DFT results

sodium indium tin oxide NaInSnO$_4$ [I$\bar{4}$, tetragonal], constrained to the NaInGeO$_4$ lattice | SCAN0 | calculated E$_g$ (direct) 4.453 eV
Ge$_2$N$_2$O [Cmc2$_1$, orthorhombic] | LDA | calculated E$_g$ (direct) 3.436 eV
Bi$_2$OSe$_2$ [Cmc2$_1$, orthorhombic] | HSE | calculated E$_g$ (direct) 1.746 eV
ordered In0.25Ga0.25Al0.5P [P-42m] | RS-DDH | calculated E$_g$ (direct) 2.328 eV
MoSSe [P3m1] | HISS+SOC | calculated E$_g$ (direct) 1.300 eV
cadmium indium aluminum telluride CdInAlTe$_4$ [I$\bar{4}$, tetragonal] | DD-RSH-CAM | calculated E$_g$ (direct) 2.167 eV
CsRb3Cl8 [Cm], on the lattice of CsRb3Br8 | DSH | calculated E$_g$ (direct) 5.479 eV
lead bromide PbBr$_3$ [C2/m, monoclinic], sheared by +2.25% between the [100] and [010] axes | HLE16 | calculated E$_g$ (direct) 2.125 eV
magnesium tantalum niobium nitride Mg$_4$TaNbN$_6$ [Cm, monoclinic], +0.8% (100) biaxial strain | r2SCANh | calculated E$_g$ (direct) 4.041 eV
gallium indium arsenide Ga$_5$In$_3$As$_8$ [P3m1, trigonal] | HSE | calculated E$_g$ (direct) 0.624 eV
bismuth thallium fluoride BiTlF$_6$ [R$\bar{3}$, rhombohedral], -1.2% (10$\bar{1}$0) biaxial strain | HSE | calculated E$_g$ (direct) 4.391 eV
F$_2$LuO$_6$ScSe$_2$ [Pm, monoclinic] | HSE | calculated E$_g$ (direct) 5.411 eV